Calculated properties

Q: What does DFT-HSE06 give for ordered MgTe0.75S0.25 (P-4m2)?
A: The theoretical band gap is 2.99 eV.

Task: estimate the HSE06+D3 result for In2SnSe (I-42d).
Answer: theoretical band gap 0.30 eV

Q: What does DFT-HSE06 give for Cd2GeO4 (Pnma)?
A: The theoretical band gap is 3.11 eV.
Experimentally, Cd2GeO4 (amorphous) has an optical gap of 3.4 eV.

Q: What does DFT-HSE06 give for SrSn3S4 (R-3m)?
A: The theoretical band gap is 0.55 eV.

Q: What does HSE06+D3 give for Ag2SiSeS2 (Cmc21)?
A: The theoretical band gap is 2.27 eV.

Task: estimate the DFT-r2SCAN result for Cr3AlB4 (Pmmm).
Answer: theoretical band gap 0.00 eV

Task: estimate the DFT-HSE06 result for PbGeSe2 (Pm).
Answer: theoretical band gap 0.55 eV

Task: estimate the DFT-HSE06 result for Mg3SeS2 (Immm).
Answer: theoretical band gap 3.24 eV